Calculated properties

Calculations on SnPdNi<sub>2</sub>O<sub>5</sub> (space group #1) with r2SCAN+U+rVV10 yield a volume of 11 Å³ per atom.
With DFT-r2SCAN, we obtain for BiMoNb<sub>5</sub>Sb (space group #25) a volume of 18 Å³ per atom.
Calculations on AlMnSi<sub>2</sub> (space group #63) with DFT-r2SCAN yield a volume of 15 Å³ per atom.
With r2SCAN+rVV10, we obtain for Sn<sub>2</sub>SiO<sub>4</sub> (space group #135) a volume of 13 Å³ per atom.
Calculations on Sc2SnGe (space group Imma) with DFT-r2SCAN yield a volume of 21 Å³ per atom.
With DFT-r2SCAN, we obtain for Al<sub>3</sub>Pt<sub>2</sub>V (space group #12) a volume of 15 Å³ per atom.
With r2SCAN+U, we obtain for SrMnO2(SO4) (space group P-1) a volume of 13 Å³ per atom.
Calculations on Ba3YWAs5 (space group P-1) with DFT-r2SCAN yield a volume of 32 Å³ per atom.
With DFT-r2SCAN, we obtain for CaV4CoInSi (space group Pmma) (no spin) a volume of 16 Å³ per atom.
Calculations on ZnGe<sub>4</sub>N<sub>2</sub>H<sub>6</sub>S<sub>9</sub> (space group #24) with DFT-HSE06 yield a volume of 47 Å³ per atom.
With DFT-r2SCAN, we obtain for Cu<sub>4</sub>Nb (space group #51) a volume of 13 Å³ per atom.
With r2SCAN+rVV10, we obtain for GaSiAsO5 (space group R3) a volume of 14 Å³ per atom.
Calculations on NiPt (space group R-3m) with DFT-r2SCAN yield a volume of 13 Å³ per atom.
Calculations on CoFeAs (space group #216) with DFT-r2SCAN yield a volume of 14 Å³ per atom.
Calculations on CaSc2Si2 (space group Cmce) with DFT-r2SCAN yield a volume of 22 Å³ per atom.
Calculations on MgCs<sub>2</sub>Te<sub>2</sub> (space group #72) with r2SCAN+rVV10 yield a volume of 44 Å³ per atom.